According to transition-state theory on r²SCAN+rVV10, the reaction Ru(tmm)(CO)3 → C7H5O3Ru* + H* (by C-H scission; Ru(tmm)(CO)3 = tricarbonyl(trimethylenemethane)ruthenium) at a full inhibitor layer of 1,3-diisopropylimidazol-2-ylidene (bound by IiPr → C9H15N2* + ½ H2; 1.9 per nm²), less one molecule per cell, on bare Ru(0001) (1.57 nm² cell, gas at 10 Pa) (remark: not checked against measurements; other bonds change too; with estimated vibrations) has a log10(A / s⁻¹) for the reaction from the adsorbed state at 250 °C of 13.1 and a log10 of the forward rate constant from the adsorbed state (s⁻¹) at 250 °C of 11.7. At the transition-state theory on r²SCAN+rVV10 level, the reaction HfCp(NMe2)3 → C11H22HfN3* + H* (by C-H scission; HfCp(NMe2)3 = (cyclopentadienyl)tris(dimethylamido)hafnium) at a full inhibitor layer of aniline (bound by aniline → C6H6N* + ½ H2; 2.7 per nm²), less one molecule per cell, on bare W(110) (1.48 nm² cell, gas at 10 Pa) (remark: not checked against measurements; an unconfirmed saddle; its electronic state is in doubt; with estimated vibrations) shows a log10(A / s⁻¹) for the reaction from the adsorbed state at 250 °C of 8.2 and a log10 of the forward rate constant from the adsorbed state (s⁻¹) at 250 °C of 8.9. According to transition-state theory on r²SCAN+rVV10, the reaction ZnEt2 → ZnEt* + Et* (ZnEt2 = diethylzinc) at a full inhibitor layer of aniline (bound by aniline → C6H6N* + ½ H2; 4.5 per nm²) on bare TiN(100) (1.78 nm² cell, gas at 10 Pa) (remark: not checked against measurements; with estimated vibrations) has a log10(A / s⁻¹) for the reaction from the adsorbed state at 250 °C of 13.3 and a log10 of the forward rate constant from the adsorbed state (s⁻¹) at 250 °C of -3.1.